Q: What does r²SCAN give for a neutral K vacancy in Rb2KNiF6 (Fm-3m) (40-atom cell)?
A: The electronic density of states near the Fermi level (within about 0.4 eV) is 0.148 states/eV per atom, the near-EF spin polarization is 99.90 %, the total spin moment per cell is 3 μ_B and the max. atomic spin moment ms is 0.749 μ_B.

Q: What does HSE give for Cl incorporated on the F sublattice (Cl(F)) in barium hexafluororhodate(IV) (R-3m) (1 of 18 replaced)?
A: The electronic density of states near the Fermi level (within about 0.4 eV) is 0.000 states/eV per atom, the total spin moment per cell is 3 μ_B and the max. atomic spin moment ms is 0.676 μ_B.

Task: estimate the LDA result for Au incorporated on the Zn sublattice (Au(Zn)) (next to 2 Ga and 1 Zn) in Hf2Zn3Ga (Pmm2) (1 of 18 replaced).
Answer: electronic density of states near the Fermi level (within about 0.4 eV) 0.482 states/eV per atom

Task: estimate the rVV10 result for ordered WVS2.5Te1.5 (Pm).
Answer: electronic density of states near the Fermi level (within about 0.4 eV) 0.584 states/eV per atom

Task: estimate the GAM result for Sn6Ge5Si (P3m1).
Answer: electronic density of states near the Fermi level (within about 0.4 eV) 0.162 states/eV per atom

Q: What does GGA-PBEsol give for WVS4 (P-3m1)?
A: The electronic density of states near the Fermi level (within about 0.4 eV) is 0.279 states/eV per atom, the near-EF spin polarization is -18.48 % and the max. atomic spin moment ms is 0.851 μ_B.

Task: estimate the HSE result for FeIrB (Fdd2).
Answer: electronic density of states near the Fermi level (within about 0.4 eV) 0.247 states/eV per atom, near-EF spin polarization -43.92 % and max. atomic spin moment ms 3.208 μ_B

Q: What does r²SCAN give for a neutral vacant Ta site (Va(Ta)) (site 2 of 2) in ordered Ta0.5Nb0.5C (P-1) (32 atoms/cell)?
A: The electronic density of states near the Fermi level (within about 0.4 eV) is 0.303 states/eV per atom.

Q: What does r²SCAN give for SrAsF (Cmcm)?
A: The electronic density of states near the Fermi level (within about 0.4 eV) is 0.157 states/eV per atom.

Task: estimate the HSE12s result for ZrRh3Zn2 (P-3m1).
Answer: electronic density of states near the Fermi level (within about 0.4 eV) 0.281 states/eV per atom

Q: What does HSEsol give for Au incorporated on the Zn sublattice (Au(Zn)) (next to 8 Y and 6 Zn) in Y6RhZn5 (C2/m) (1 of 15 replaced)?
A: The electronic density of states near the Fermi level (within about 0.4 eV) is 0.518 states/eV per atom.

Task: estimate the mBEEF result for Ca2Mg2Ag3Au5In4 (Cm).
Answer: electronic density of states near the Fermi level (within about 0.4 eV) 0.316 states/eV per atom

Q: What does HISS give for Sc4SnSe2S (Imma)?
A: The electronic density of states near the Fermi level (within about 0.4 eV) is 0.328 states/eV per atom and the alloy formation enthalpy from the Cmmm parent compounds Sc4SnSe3 and Sc4SnS3 is 18.89 meV/atom.

Q: What does GGA-PBEsol give for a neutral Sn vacancy in Sr3PtIn3Sn2 (P31m) (27-atom cell)?
A: The electronic density of states near the Fermi level (within about 0.4 eV) is 0.437 states/eV per atom.

Q: What does GGA-PBEsol give for Ta substituting for Ni in Ni3C (R-3c) (16.7% Ta) (remark: doubtful: the average over energy may be far from the value at the Fermi level itself, and can even change the other way)?
A: The electronic density of states near the Fermi level (within about 0.4 eV) is 0.574 states/eV per atom.

Task: estimate the GGA-PBEsol result for Li incorporated on the Al sublattice (Li(Al)) in A15 triniobium aluminide (Pm-3n) (6.25% Li substitution).
Answer: electronic density of states near the Fermi level (within about 0.4 eV) 1.251 states/eV per atom

Task: estimate the r²SCAN result for As incorporated on the Ge sublattice (As(Ge)) in CaPtGe (P31m) (1 of 9 replaced).
Answer: electronic density of states near the Fermi level (within about 0.4 eV) 0.404 states/eV per atom

Q: What does vdW-DF2 give for Ir2Ga (P2/m)?
A: The electronic density of states near the Fermi level (within about 0.4 eV) is 0.573 states/eV per atom.

Q: What does HSE give for Cd incorporated on the Ag sublattice (Cd(Ag)) (site 7 of 8) in AuAg8In3 (P3m1) (1 of 32 replaced) (remark: doubtful)?
A: The electronic density of states near the Fermi level (within about 0.4 eV) is 0.202 states/eV per atom.

Q: What does r²SCAN give for a neutral vacant C site (Va(C)) (site 3 of 4) in Ti5V3C4 (Cm) (36 atoms/cell)?
A: The electronic density of states near the Fermi level (within about 0.4 eV) is 0.741 states/eV per atom.

Q: What does r²SCAN+SOC give for La5YSb6 (C2/m)?
A: The electronic density of states near the Fermi level (within about 0.4 eV) is 0.128 states/eV per atom.

Q: What does HLE17 give for Ir incorporated on the Ga sublattice (Ir(Ga)) in V2GaC MAX phase (1 of 8 replaced)?
A: The electronic density of states near the Fermi level (within about 0.4 eV) is 0.679 states/eV per atom.

Task: estimate the GGA-PBEsol result for Mn incorporated on the Zr sublattice (Mn(Zr)) in ScZr2Al (P4/mmm) (1 of 16 replaced).
Answer: electronic density of states near the Fermi level (within about 0.4 eV) 0.986 states/eV per atom, near-EF spin polarization 0.78 % and max. atomic spin moment ms 3.240 μ_B

Q: What does GGA-PBEsol give for a neutral Cr-on-Hf antisite in HfCrAl6 (P4/mmm) (32-atom cell) (remark: doubtful)?
A: The electronic density of states near the Fermi level (within about 0.4 eV) is 0.440 states/eV per atom, the near-EF spin polarization is 2.71 %, the total spin moment per cell is 5.862 μ_B and the max. atomic spin moment ms is 1.890 μ_B.